First-principles data

Calculations on neutral Hg_Rb in Cl8 Hg2 Pd1 Rb2 [C2/m] (26-atom cell) with PBEsol yield a total magnetization of the cell of 0.937 Bohr magnetons and a maximum atom-resolved spin moment of 0.376 Bohr magnetons.

With PBEsol, we obtain for V substituting for Ca in titanite-type CaGe2O5 [C2/c] (1 in 4) a total magnetization of the cell of 2.926 Bohr magnetons and a maximum atom-resolved spin moment of 2.193 Bohr magnetons.

With r²SCAN+rVV10, we obtain for neutral V_In (site 3 of 8) in a sheet of In4 S1 Se3 (32-atom cell) (remark: doubtful: the cells may differ in a second way, such as a distortion that only some of them made, so their differences needn't come from the stated change) a total magnetization of the cell of 0.333 Bohr magnetons and a maximum atom-resolved spin moment of 0.029 Bohr magnetons.

Calculations on As_Se (site 2 of 3) in Ba2 S1 Se3 [P1] (1 in 18) with r2SCAN yield a total magnetization of the cell of 1 Bohr magnetons and a maximum atom-resolved spin moment of 0.281 Bohr magnetons.

Calculations on Al_Mn (site 2 of 2) in α-MnMoO4 (12.5% Al) with r²SCAN+rVV10 (remark: not the ground state; doubtful: the cell isn't fully relaxed) yield a total magnetization of the cell of 34 Bohr magnetons and a maximum atom-resolved spin moment of 4.233 Bohr magnetons.

Calculations on In_Pb in Cd1 Pb1 Rb2 [Cmcm] (1 in 8) with revPBE0 yield a total magnetization of the cell of 1 Bohr magnetons.

With PBEsol, we obtain for Fe_Si in petedunnite (CaZnSi2O6) (1 in 8) a total magnetization of the cell of 4 Bohr magnetons and a maximum atom-resolved spin moment of 2.767 Bohr magnetons.

Calculations on neutral V_Li (8-fold site) in H6 Li4 Ru1 [R-3c] (44-atom cell) with DD-r²SCANH yield a total magnetization of the cell of 1 Bohr magnetons.

Calculations on neutral V_Sr in Nb1 O6 Sc1 Sr2 [C2/m] (30-atom cell) with vdW-DF-C09 (remark: doubtful: the moment doesn't fit the electron count, so bands are partly filled on this k-mesh) yield a total magnetization of the cell of 1.797 Bohr magnetons and a maximum atom-resolved spin moment of 0.287 Bohr magnetons.

Calculations on a neutral As vacancy (site 2 of 2) in Ga6AlP5As2 [Cm] (42-atom cell) with PBEsol+D3(BJ) yield a total magnetization of the cell of 0.995 Bohr magnetons and a maximum atom-resolved spin moment of 0.138 Bohr magnetons.

Calculations on Hf_Gd in Gd2 O7 Ti2 [Fd-3m] (1 in 8) with PBEsol yield a total magnetization of the cell of 48 Bohr magnetons and a maximum atom-resolved spin moment of 6.819 Bohr magnetons.

Calculations on neutral V_Ca (10-fold site) in anti-K2NiF4-type Ca4Bi2O (35-atom cell) with rMS-RPBEl (remark: doubtful: the moment doesn't fit the electron count, so bands are partly filled on this k-mesh) yield a total magnetization of the cell of 0.531 Bohr magnetons and a maximum atom-resolved spin moment of 0.038 Bohr magnetons.